First-principles data

r²SCAN+U run on triclinic Ni7Al2O10 (#2) finished: total magnetic moment per atom = 0.32 μB per atom